## 4H-silicon carbide in P63mc, hexagonal, H on the C site (H(C)), 4H polytype, quasi-cubic (k) C site, charge -1, H relaxed off the site
hybrid DFT (HSE06) results
remark: from a small supercell, whose images affect the defect strongly; rough, as an atom is too loosely held to be harmonic
on-site spring constant k_min of hydrogen in the most compliant direction: 2.4 eV/Å²
on-site force constant of H along the intermediate principal axis: 2.6 eV/Å²
maximum principal value of the onsite force-constant tensor Φii of the hydrogen atom: 13.3 eV/Å²

## β-silicon nitride, H on the N site (H(N)), 2c (on the threefold axis) N site, charge -2, H relaxed off the site, like an interstitial beside a vacancy
DFT-PBEsol results
remark: rough, as an atom is too loosely held to be harmonic
on-site spring constant k_min of hydrogen in the most compliant direction: 2.6 eV/Å²
on-site force constant of H along the intermediate principal axis: 5.3 eV/Å²
maximum principal value of the onsite force-constant tensor Φii of the hydrogen atom: 11.5 eV/Å²